Computed values

## tetragonal ordered Zr0.5Hf0.5O2 [I41/a, no. 88]
vdW-DF2 results
calculated bandgap energy: 4.23 eV

## BiNbO4 [P2/c], on the lattice of InNbO4
GW (G₀W₀@HSE06) results
calculated bandgap energy: 3.39 eV
experimental value: unstrained BiNbO4 (phase not stated): band gap 2.6 eV

## BeCd2ZnS4 [R3m]
DFT-r2SCAN results
calculated bandgap energy: 2.02 eV

## α-AlC2Ti3
LDA+SOC results
calculated bandgap energy: 0.00 eV
experimental value: band gap 0 eV (MAX phase, a metal, no gap)

## Mg2ZnTe3 [Cmc21]
r2SCANh results
calculated bandgap energy: 3.30 eV

## rhombohedral AuGa2La [R-3m, no. 166]
DFT-HSE06 results
calculated bandgap energy: 0.00 eV

## rhombohedral BBa2HN2 [R-3m, no. 166]
M06-SX results
calculated bandgap energy: 3.77 eV

## Ba2SrMg2Bi4 [C2/m]
DFT-r2SCAN results
calculated bandgap energy: 0.00 eV

## orthorhombic BrF4I3Rb4 [Amm2, no. 38], [001] axis strained by +1.5%, remaining dimensions unchanged
DFT-HSE06 results
calculated bandgap energy: 2.56 eV

## tetragonal LiNaRb2Se2 [P-4m2, no. 115]
GW (G₀W₀@HSE06) results
calculated bandgap energy: 4.21 eV

## tetragonal CaHfN2 [I41/amd, no. 141]
DFT-HSE06 results
calculated bandgap energy: 1.08 eV

## tetragonal Ga2PdV [P4/mmm, no. 123]
DFT-HSE06 results
calculated bandgap energy: 0.00 eV